Computed values

Q: What does PET-OMAD-S (machine-learned potential) give for Ca3Hf3Sn2C2 [P-4m2]?
A: The ΔEf is -0.40 eV per atom.

Q: What does PBEsol give for the tantalum niobium carbide TaNbC₂ [P6̄m2, hexagonal]?
A: The ΔEf is -0.23 eV per atom.

Task: estimate the PBEsol result for VTiTaC3 [I4mm].
Answer: ΔEf -0.70 eV per atom

Task: estimate the MACE-MPA-0 (machine-learned potential) result for the barium zirconium tin oxide Ba₂ZrSnO₆ [P4/mmm, tetragonal].
Answer: ΔEf -2.86 eV per atom

Q: What does PBE give for ThCr2Si2-type BaPd2As2 [I4/mmm] (remark: doubtful: it includes the strain energy of another functional's geometry)?
A: The ΔEf is -0.77 eV per atom.

In experiments on Ge3N4 (phase not stated), the formation enthalpy is -15.7 kcal/mol, or -0.0973 eV/atom (298 K).
Task: estimate the PBE+D3(BJ) result for gamma-Ge₃N₄ (remark: doubtful: it includes the strain energy of another functional's geometry).
Answer: ΔEf -0.05 eV per atom

Experimentally, CuS (P63/mmc) has a formation enthalpy of -53.095 kJ/mol (298.15 K).
Task: estimate the PBE result for orthorhombic CuS [Cmcm, orthorhombic].
Answer: ΔEf -0.20 eV per atom

Q: What does PBEsol give for the manganese cobalt phosphide MnCoP [Pnma, orthorhombic]?
A: The ΔEf is -0.72 eV per atom.

Q: What does PBE give for the yttrium silver titanium oxide YAgTi₂O₆ [Pmn2₁, orthorhombic] (remark: doubtful: it includes the strain energy of another functional's geometry)?
A: The ΔEf is -2.67 eV per atom.

Task: estimate the PBEsol result for Hg₅S₄Se [I4̄m2, tetragonal].
Answer: ΔEf -0.18 eV per atom

Task: estimate the PBEsol result for Rh3Co7Ru2 [P321].
Answer: ΔEf 0.11 eV per atom

Task: estimate the vdW-DF-C09 result for SiSn [Cm, monoclinic].
Answer: ΔEf 0.13 eV per atom

Task: estimate the rev-vdW-DF2 result for In₂S₂Se [C2, monoclinic].
Answer: ΔEf -0.60 eV per atom

Q: What does r2SCAN give for AlGaInPSb₂ [C222₁, orthorhombic]?
A: The ΔEf is -0.30 eV per atom.

Q: What does PBE give for GeO₄Sn [Pmn2₁, orthorhombic]?
A: The ΔEf is -1.53 eV per atom.

Q: What does r2SCAN give for GeHfN₈Si₄ [I4̄, tetragonal] (remark: doubtful: it includes the strain energy of another functional's geometry)?
A: The ΔEf is -0.97 eV per atom.

Task: estimate the PBEsol result for CrWMo2O12 [P4].
Answer: ΔEf -1.91 eV per atom

Q: What does vdW-DF give for Hf4ZrSe10 [P-3m1]?
A: The ΔEf is -1.43 eV per atom.

Q: What does PW91 give for the tantalum titanium silicide TaTi₃Si₄ [Pmmm, orthorhombic]?
A: The ΔEf is -0.43 eV per atom.

Task: estimate the r2SCAN+rVV10 result for the palladium tantalum niobium sulfide PdTaNbS₆ [Cm, monoclinic] (remark: doubtful: it includes the strain energy of another functional's geometry).
Answer: ΔEf -1.02 eV per atom

Task: estimate the SevenNet-0 (machine-learned potential) result for the Th-Rh-Al compound ThRhAl [P6̄2m, hexagonal].
Answer: ΔEf -0.94 eV per atom

Task: estimate the PBE result for Ti2SnN3Br [P4/mmm] (remark: doubtful: it includes the strain energy of another functional's geometry).
Answer: ΔEf -0.72 eV per atom

Task: estimate the PET-OMAD-S+D3(BJ) (machine-learned potential) result for the titanium tin sulfide TiSn₂S₆ [C2/m, monoclinic].
Answer: ΔEf -0.83 eV per atom

Task: estimate the PBE+D3(BJ) result for Si3Ge3N8 [C2] (remark: doubtful: it includes the strain energy of another functional's geometry).
Answer: ΔEf -0.55 eV per atom